First-principles data

Crystal  Space group  Case  Method  Remark  Result
Ta4PdIr11  Ama2, no. 40  two widely spaced dopants  PBEsol  doubtful  interaction energy of the pair (negative for attraction) 0.031 eV
La4N2O  -  (11-20)-cut slab, roughly 9 angstroms thick, using the ordered phase's crystallographic axes  PBEsol  -  lattice constant a 6.275 Å; lattice constant b 12.79 Å; mean distance to the nearest neighbour 2.371 Å; height between the outermost atoms 7.478 Å
Sr2HgGe  Fm-3m, no. 225  neutral Ar interstitial defect, 32-atom simulation cell, with respect to the elemental phases  HSE06  doubtful: it includes the strain energy of another functional's geometry  formation energy 3.91 eV
Ta2VMoC2  P3m1, no. 156  -  BLYP  -  density of states within about 0.4 eV of the Fermi level 0.449 states/eV per atom
Zr2AgIn  I4/mmm, no. 139  -  MS0  -  density of states within about 0.4 eV of the Fermi level 0.911 states/eV per atom
TiMnCu4In2  P4/mmm, no. 123  -  MS0  -  density of states within about 0.4 eV of the Fermi level 0.385 states/eV per atom; spin polarisation near the Fermi level 10.41 %; largest spin moment on one atom 3.977 μB
Mg2ScZn  P4mm, no. 99  -  PBEsol  -  density of states within about 0.2 eV of the Fermi level 0.800 states/eV per atom; mean Fermi velocity 3.917 10⁵ m/s; shear modulus (Hill average) 31.40 GPa; Young's modulus (Hill average) 78.12 GPa; elastic constant C11 86.31 GPa; elastic constant C12 25.93 GPa
Pd5ZnP  P4/mmm, no. 123  P-site As, 1/4 substitution  PET-OMat-S (machine-learned potential)  -  substitution energy 0.65 eV
MnVCrWO8  Cmm2  -  PBEsol+DMFT  -  largest lasting moment of a d shell in the paramagnet 4.601 μB; largest instantaneous moment of a d shell 4.646 μB
Sr2Pd5P2  P4/mmm, no. 123  neutral Sr-site vacancy (16-fold site), 36-atom simulation cell, with respect to the elemental phases  PET-OMat-S (machine-learned potential)  -  formation energy 2.98 eV
InAlTe3  Cc, no. 9  -  PBEsol+D3(BJ)  -  electron effective mass 0.24 electron masses
L12 NbRu3  -  -  PBEsol+DMFT  -  largest lasting moment of a d shell in the paramagnet 0.162 μB; largest instantaneous moment of a d shell 1.704 μB